Computed values

Compound	Symmetry	System	Functional	Remark	Result
sinoite (disilicon dinitride oxide)	-	Zn replacing Si (ZnSi), net spin 2 μB at charge 0 and 1 μB at charge -1, in a metastable form at charge -1	r2SCAN	such energies were too low in their lab check	vertical emission energy for radiative capture of an electron by the defect in charge state 0 4.32 eV; vertical photoionization energy for hole emission from charge state 0 1.31 eV
monoclinic HfO2	P21/c	La on Hf's site next to a vacancy of O, on the O site with 3 Hf neighbours at a mean 2.08 Å, net spin 1 μB at charge 0 and 0 μB at charge -1	HSE06	such energies were too low in their lab check	vertical emission energy for radiative capture of an electron by the defect in charge state 0 0.21 eV; Franck-Condon photoionization energy for electron release from charge -1 2.08 eV
4H-SiC	P63mc	Ga on Si's site next to a vacancy of C, on the hexagonal site of Si and the quasi-cubic site of C, net spin 0 μB at charge +1 and 1 μB at charge 0	DD-r2SCAN	such values missed their lab check	vertical emission energy for radiative capture of an electron by the defect in charge state +1 0.85 eV; Franck-Condon photoionization energy for electron release from charge 0 1.84 eV; classical (Franck-Condon) emission energy for radiative hole capture at charge 0 1.66 eV; vertical photoionization energy for hole emission from charge state +1 2.65 eV
monoclinic zirconium oxide	-	O-site vacancy (VO), on the O site with 3 Zr neighbours at a mean 2.09 Å, net spin 1 μB at charge +1 and 0 μB at charge 0, in a metastable form at charge 0	HSE06	such energies were too low in their lab check	vertical emission energy for radiative capture of an electron by the defect in charge state +1 0.28 eV; Franck-Condon photoionization energy for electron release from charge 0 2.08 eV
diamond cubic elemental silicon	No. 227	interstitial Cd atom (Cd_i), net spin 1 μB at charge +1 and 0 μB at charge 0, in a metastable form at charge +1	HISS	one charge is never the lowest (negative U); such values missed their lab check	vertical emission energy for radiative capture of an electron by the defect in charge state +1 0.51 eV; Franck-Condon photoionization energy for electron release from charge 0 1.40 eV; vertical photoionization energy for hole emission from charge state +1 0.91 eV
beta-trisilicon tetranitride	-	O-H pair (O_i–H_i), net spin 1 μB at charge -2 and 0 μB at charge -3, in a metastable form at charge -2	HSE06	one charge is never the lowest (negative U); the pair isn't bound at some charges; such energies were too low in their lab check	vertical emission energy for radiative capture of an electron by the defect in charge state -2 1.35 eV; Franck-Condon photoionization energy for electron release from charge -3 4.36 eV; classical (Franck-Condon) emission energy for radiative hole capture at charge -3 1.41 eV; vertical photoionization energy for hole emission from charge state -2 4.42 eV
hafnium zirconate	No. 7	W replacing Hf (WHf), net spin 0 μB at charge +2 and 1 μB at charge +1	HSE06	such energies were too low in their lab check	vertical emission energy for radiative capture of an electron by the defect in charge state +2 1.59 eV; Franck-Condon photoionization energy for electron release from charge +1 3.52 eV
zinc blende gallium monoarsenide	-	vacancy-Si pair (VAs–SiGa), net spin 1 μB at charge +1 and 0 μB at charge 0	DD-r2SCAN	one charge is never the lowest (negative U); such values missed their lab check	vertical emission energy for radiative capture of an electron by the defect in charge state +1 0.67 eV; Franck-Condon photoionization energy for electron release from charge 0 1.26 eV; classical (Franck-Condon) emission energy for radiative hole capture at charge 0 0.09 eV; vertical photoionization energy for hole emission from charge state +1 0.68 eV
diamond (carbon)	-	substitutional Be (BeC), net spin 1 μB at charge -1 and 0 μB at charge -2	HSE06	such energies were too low in their lab check	vertical emission energy for radiative capture of an electron by the defect in charge state -1 2.69 eV; Franck-Condon photoionization energy for electron release from charge -2 3.36 eV; classical (Franck-Condon) emission energy for radiative hole capture at charge -2 1.93 eV; vertical photoionization energy for hole emission from charge state -1 2.61 eV
hexagonal gallium mononitride	-	interstitial Ni atom (Ni_i), net spin 1 μB at charge +1 and 0 μB at charge 0	DD-r2SCAN	such values missed their lab check	vertical emission energy for radiative capture of an electron by the defect in charge state +1 0.25 eV; Franck-Condon photoionization energy for electron release from charge 0 1.94 eV; classical (Franck-Condon) emission energy for radiative hole capture at charge 0 1.75 eV; vertical photoionization energy for hole emission from charge state +1 3.44 eV
β-Ga2O3	C2/m	W on Ga's site, on the Ga site with 6 O neighbours at a mean 2.00 Å, net spin 0 μB at charge +3 and 1 μB at charge +2	HISS	the host also self-traps holes; such values missed their lab check	classical (Franck-Condon) emission energy for radiative hole capture at charge +2 1.16 eV; vertical photoionization energy for hole emission from charge state +3 3.64 eV
α-quartz silicon(IV) oxide	No. 154	Au replacing Si (AuSi), net spin 1 μB at charge -2 and 0 μB at charge -3, in a metastable form at charge -2	DD-r2SCAN	an unsure charge correction; such values missed their lab check	vertical emission energy for radiative capture of an electron by the defect in charge state -2 0.44 eV; Franck-Condon photoionization energy for electron release from charge -3 3.61 eV; classical (Franck-Condon) emission energy for radiative hole capture at charge -3 6.97 eV; vertical photoionization energy for hole emission from charge state -2 10.14 eV
indium gallium zinc oxide	No. 10	H-vacancy pair (H_i–V_Zn), with its cations ordered, net spin 1 μB at charge 0 and 0 μB at charge -1	r2SCAN	one charge is never the lowest (negative U); such energies were too low in their lab check	vertical emission energy for radiative capture of an electron by the defect in charge state 0 1.26 eV; vertical photoionization energy for hole emission from charge state 0 0.53 eV
alpha-Al2O3	R-3c	vacancy of Al, net spin 2 μB at charge +1 and 3 μB at charge 0, in a metastable form at charge 0	HISS	a lower electronic state was found; such values missed their lab check	vertical emission energy for radiative capture of an electron by the defect in charge state +1 2.16 eV; Franck-Condon photoionization energy for electron release from charge 0 9.41 eV; vertical photoionization energy for hole emission from charge state +1 7.29 eV